{"formula": "Zr3Sn electrode on ZrO2", "xc": "r²SCAN", "remark": "a learned potential made the glass", "work function of the parted electrode [eV]": 3.38, "unrelaxed work of separation [J/m²]": 2.90}
{"formula": "Ni3Ti on amorphous Al2O3", "xc": "r²SCAN", "remark": "a learned potential made the glass", "work function of the parted electrode [eV]": 4.01, "unrelaxed work of separation [J/m²]": 2.02}
{"formula": "Ba electrode on Al2O3", "xc": "r²SCAN", "remark": "a learned potential made the glass", "work function of the parted electrode [eV]": 2.33}
{"formula": "Ca3Ti electrode on HfSiO4", "xc": "r²SCAN", "remark": "a learned potential made the glass", "work function of the parted electrode [eV]": 2.75}
{"formula": "ReTi electrode on HfO2", "xc": "r²SCAN", "remark": "a learned potential made the glass", "work function of the parted electrode [eV]": 3.53, "unrelaxed work of separation [J/m²]": 3.73}
{"formula": "ScTi on amorphous Al2O3", "xc": "r²SCAN", "remark": "a learned potential made the glass", "work function of the parted electrode [eV]": 3.13, "unrelaxed work of separation [J/m²]": 4.59}
{"formula": "Ti3Lu on amorphous ZrO2", "xc": "r²SCAN", "remark": "a learned potential made the glass", "work function of the parted electrode [eV]": 3.33, "unrelaxed work of separation [J/m²]": 4.37}
{"formula": "Ir3Ta electrode on ZrO2", "xc": "r²SCAN", "remark": "a learned potential made the glass", "work function of the parted electrode [eV]": 4.60, "unrelaxed work of separation [J/m²]": 2.77}
{"formula": "La3Co electrode on ZrO2", "xc": "r²SCAN", "remark": "a learned potential made the glass", "work function of the parted electrode [eV]": 2.70}
{"formula": "Zn electrode on ZrO2", "xc": "r²SCAN", "remark": "a learned potential made the glass", "work function of the parted electrode [eV]": 4.14, "unrelaxed work of separation [J/m²]": 0.889}
{"formula": "Cu electrode on HfO2", "xc": "r²SCAN", "remark": "a learned potential made the glass", "work function of the parted electrode [eV]": 4.28, "unrelaxed work of separation [J/m²]": 1.30}
{"formula": "CoPt on amorphous HfSiO4", "xc": "r²SCAN", "remark": "a learned potential made the glass", "work function of the parted electrode [eV]": 4.81, "unrelaxed work of separation [J/m²]": 0.898}
{"formula": "Zr3Tc electrode on HfO2", "xc": "r²SCAN", "remark": "a learned potential made the glass", "work function of the parted electrode [eV]": 3.45, "unrelaxed work of separation [J/m²]": 3.52}
{"formula": "LaMg electrode on Al2O3", "xc": "r²SCAN", "remark": "a learned potential made the glass", "work function of the parted electrode [eV]": 2.83}
{"formula": "GaRu electrode on ZrO2", "xc": "r²SCAN", "remark": "a learned potential made the glass", "work function of the parted electrode [eV]": 4.31, "unrelaxed work of separation [J/m²]": 1.14}
{"formula": "Au3Tc on amorphous ZrO2", "xc": "r²SCAN", "remark": "a learned potential made the glass", "work function of the parted electrode [eV]": 4.94, "unrelaxed work of separation [J/m²]": 0.683}
{"formula": "Hf3Pb electrode on Al2O3", "xc": "r²SCAN", "remark": "a learned potential made the glass", "work function of the parted electrode [eV]": 3.71, "unrelaxed work of separation [J/m²]": 1.57}
{"formula": "Bi3Ir electrode on HfO2", "xc": "r²SCAN", "remark": "a learned potential made the glass", "work function of the parted electrode [eV]": 3.94, "unrelaxed work of separation [J/m²]": 0.184}
{"formula": "CrNb electrode on HfO2", "xc": "r²SCAN", "remark": "a learned potential made the glass", "work function of the parted electrode [eV]": 3.76, "unrelaxed work of separation [J/m²]": 3.04}
{"formula": "Au3Nb electrode on ZrO2", "xc": "r²SCAN", "remark": "a learned potential made the glass", "work function of the parted electrode [eV]": 4.63, "unrelaxed work of separation [J/m²]": 0.759}
{"formula": "Ga3Zr on amorphous HfSiO4", "xc": "r²SCAN", "remark": "a learned potential made the glass", "work function of the parted electrode [eV]": 4.26, "unrelaxed work of separation [J/m²]": 0.577}
{"formula": "Lu3Y electrode on HfO2", "xc": "r²SCAN", "remark": "a learned potential made the glass", "work function of the parted electrode [eV]": 3.10, "unrelaxed work of separation [J/m²]": 4.22}
{"formula": "GaPt electrode on ZrO2", "xc": "r²SCAN", "remark": "a learned potential made the glass", "work function of the parted electrode [eV]": 4.47, "unrelaxed work of separation [J/m²]": 1.31}
{"formula": "Ni3Zn electrode on ZrO2", "xc": "r²SCAN", "remark": "a learned potential made the glass", "work function of the parted electrode [eV]": 4.30, "unrelaxed work of separation [J/m²]": 1.64}
{"formula": "Pt3Ta electrode on ZrO2", "xc": "r²SCAN", "remark": "a learned potential made the glass", "work function of the parted electrode [eV]": 4.74, "unrelaxed work of separation [J/m²]": 2.32}
{"formula": "Ga3Ru on amorphous HfO2", "xc": "r²SCAN", "remark": "a learned potential made the glass", "work function of the parted electrode [eV]": 4.24, "unrelaxed work of separation [J/m²]": 1.07}
{"formula": "Zn3Sb electrode on HfO2", "xc": "r²SCAN", "remark": "a learned potential made the glass", "work function of the parted electrode [eV]": 4.22, "unrelaxed work of separation [J/m²]": 0.835}
{"formula": "Pd3Ni electrode on ZrO2", "xc": "r²SCAN", "remark": "a learned potential made the glass", "work function of the parted electrode [eV]": 4.84, "unrelaxed work of separation [J/m²]": 1.53}
{"formula": "Ag3Al electrode on HfO2", "xc": "r²SCAN", "remark": "a learned potential made the glass", "work function of the parted electrode [eV]": 4.25, "unrelaxed work of separation [J/m²]": 1.10}
{"formula": "Ru3Y on amorphous ZrO2", "xc": "r²SCAN", "remark": "a learned potential made the glass", "work function of the parted electrode [eV]": 3.18, "unrelaxed work of separation [J/m²]": 3.44}
{"formula": "Ta3Zr electrode on HfO2", "xc": "r²SCAN", "remark": "a learned potential made the glass", "work function of the parted electrode [eV]": 3.59, "unrelaxed work of separation [J/m²]": 3.35}
{"formula": "V3Ni electrode on ZrO2", "xc": "r²SCAN", "remark": "a learned potential made the glass", "work function of the parted electrode [eV]": 3.95, "unrelaxed work of separation [J/m²]": 3.67}